r2SCAN meta-GGA gives NpFeRh2 (P4/mmm) an orbital-resolved DOS at EF for Np 6d (eV⁻¹ per Np atom) of 0.30, an orbital-resolved DOS at EF for Np 5f (eV⁻¹ per Np atom) of 1.64, an orbital-resolved DOS at EF for Fe 3d (eV⁻¹ per Fe atom) of 1.07 and an orbital-resolved DOS at EF for Rh 4d (eV⁻¹ per Rh atom) of 0.51.
r2SCAN meta-GGA gives La3YGa4 (P4/mmm) a volume per atom of 26 A^3/atom.
r2SCAN meta-GGA predicts that ordered Mg1.5Zn0.5Ga (Ibam) has a worst-axis ρ0λ of 21.7 ×10⁻¹⁶ Ω m².
r2SCAN+rVV10 shifted to the HSE06 gap gives C26H24Cl6Ga2P2 (P-1) a long-wavelength refractive index of 1.79, a high-frequency relative permittivity of 3.19, a refractive index n (λ = 589 nm) of 1.83, a long-wavelength birefringence of 0.168, a birefringence Δn at 589 nm of 0.189 and a νd of 24.
r2SCAN meta-GGA predicts that Ti4GeC2 (Cmcm) has a density of states at the Fermi level of 0.44 per eV per atom.
r2SCAN meta-GGA predicts that Y3Mg3RhCuAg (P-6) has a Mg–Cu nearest-neighbor distance of 2.69 Å, an Y–Rh nearest-neighbor distance of 2.91 Å and a Mg–Ag nearest-neighbor distance of 2.93 Å.
r2SCAN meta-GGA gives VNi3Ga2 (P4/mmm) (remark: metallic, and in good metals electrons carry most of the heat) a B/G of 3.14, a longitudinal sound velocity of 5.53 km/s, a transverse wave speed cT of 2.62 km/s, an average sound velocity of 2.94 km/s, a θ_Debye of 383 K and a minimal lattice thermal conductivity (k_min) of 1.1 W/(m·K).
r2SCAN meta-GGA predicts that Nd2AuP3 (Pnma) has an interband part of Im ε(ω) at a photon energy of 3 eV of 15 and an interband part of Im ε(ω) at a photon energy of 5 eV of 9.4.
r2SCAN meta-GGA predicts that BaMg2Ag2In2 (R-3m) has an interband part of Im ε(ω) at a photon energy of 0.5 eV of 76, an interband part of Im ε(ω) at a photon energy of 0.75 eV of 43, an interband part of Im ε(ω) at a photon energy of 1 eV of 28, an interband part of Im ε(ω) at a photon energy of 1.25 eV of 20, an interband part of Im ε(ω) at a photon energy of 1.5 eV of 14 and an interband part of Im ε(ω) at a photon energy of 2 eV of 10.
r2SCAN meta-GGA predicts that TiCuAg (P4/nmm) has an interband part of Im ε(ω) at a photon energy of 0.5 eV of 63, an interband part of Im ε(ω) at a photon energy of 0.75 eV of 77, an interband part of Im ε(ω) at a photon energy of 1 eV of 44, an interband part of Im ε(ω) at a photon energy of 1.25 eV of 36, an interband part of Im ε(ω) at a photon energy of 1.5 eV of 35 and an interband part of Im ε(ω) at a photon energy of 2 eV of 26.
r2SCAN+rVV10 predicts that Y2C electride (R-3m) has a worst-axis ρ0λ of 64.2 ×10⁻¹⁶ Ω m² and a spin polarization of the current of -13 %.
r2SCAN meta-GGA gives Zr3Co2Ga4 (C2/m) an electric field gradient Vzz at Co of 3.09 ×10²¹ V/m², a Co quadrupolar asymmetry parameter ηQ of 0.74, a magnitude of e²qQ/h at the Co site of 31.4 MHz and a highest NQR transition frequency for Co of 6.34 MHz.
r2SCAN meta-GGA predicts that Pd3Pt2Bi2 (C2/m) has an average volume of palladium atoms by Bader partitioning of 17.4 Å³, an average volume of platinum atoms by Bader partitioning of 19.9 Å³ and an average volume of bismuth atoms by Bader partitioning of 20.4 Å³.
r2SCAN+U predicts that KNa2Ni2O4 (P2_1/c) has a heat of formation of -1.3 eV/atom.
r2SCAN+rVV10 predicts that Li2SrSnSe4 (I-42m) has a hole effective mass mh* in the (001) plane of 0.56 mₑ and a hole effective mass along [001] of 1.6 mₑ.
r2SCAN+rVV10 gives C4H14Cl2N2Pd (P2_1/c) an electron effective mass along a of 1.9 mₑ.
r2SCAN+rVV10 gives RbTl2InBr4 (P2/m) a volume per atom of 37 A^3/atom.
r2SCAN meta-GGA predicts that LaRuGa4 (Pmma) has a mean interband ε″ (800–2500 nm) of 24.
r2SCAN + SOC predicts that Mg8Sn3Si (Pm-3m) has a spin-orbit split-off energy of 0.39 eV, a VB spin splitting of 0.00 meV, a spin-splitting parameter α of the valence band of 0.00 eV Å, a conduction-electron spin splitting of 0.00 meV and a conduction-band spin-splitting coefficient α of 0.00 eV Å.
r2SCAN meta-GGA predicts that Ba6AgP (P-31c) has an Ag atomic magnetic moment μ(Ag) of 0.08 Bohr magnetons.
r2SCAN meta-GGA gives TiVMoAl (F-43m) a volume per atom of 15 A^3/atom.
r2SCAN meta-GGA predicts that Cs3TeF8 (I-42m) has an average volume of cesium atoms by Bader partitioning of 36.6 Å³, an average volume of tellurium atoms by Bader partitioning of 9.8 Å³ and an average volume of fluorine atoms by Bader partitioning of 15.0 Å³.
r2SCAN+U+rVV10 gives NH4Fe(SO4)2·2H2O (P1) an energy above the convex hull of 8 meV atom⁻¹ and a mass density of 2.43 g cm⁻³.
r2SCAN meta-GGA gives CuZnGa (F-43m) a density of states at the Fermi level of 0.31 per eV per atom.
r2SCAN+rVV10 gives Cs2LiPuCl6 (Fm-3m) a volume per atom of 29 A^3/atom.
r2SCAN meta-GGA predicts that AgAu5 (P-62m) has a heat of formation of 0.0 eV/atom.
r2SCAN meta-GGA gives BaCo2In9 (P6/mmm) a number of electrons in occupied 5p states per In atom of 2.1 and a DOS-weighted average of E − EF over occupied In 5p states of -3.44 eV.
r2SCAN meta-GGA predicts that SrFe3Si2 (P6_3/mmc) has a magnetic moment per atom of 1.0 μ_B/atom.
r2SCAN+rVV10 shifted to the HSE06 gap predicts that C12H10Cl2N2S2 (P2_1/c) has a direct absorption onset at α = 1 μm⁻¹ of 3.82 eV, a computed blueshift of the absorption onset from the bandgap of 0.25 eV, a direct absorption onset at α = 10 μm⁻¹ of 3.82 eV, an absorption coefficient at 589 nm from direct transitions of 0.00 per μm and an ideal solar cell efficiency for a 0.5 μm thick absorber with direct absorption only of 0.2 %.
r2SCAN+rVV10 shifted to the HSE06 gap gives skutterudite Sn3Ir2Te3 a computed blueshift of the absorption onset from the bandgap of 0.12 eV, a direct absorption onset at α = 10 μm⁻¹ of 2.13 eV, an absorption coefficient at 589 nm from direct transitions of 9.1 per μm and an ideal solar cell efficiency for a 0.5 μm thick absorber with direct absorption only of 29.0 %.
r2SCAN+U predicts that NaPb2MoF8 (P2/m) has an energy above the convex hull of 44 meV atom⁻¹, a mass density of 6.03 g cm⁻³ and an E_form (SOC) of -2.623 eV/atom.
r2SCAN+rVV10 predicts that TlPbGeTe3 (P2_1/m) has a worst-axis ρ0λ of 358 ×10⁻¹⁶ Ω m².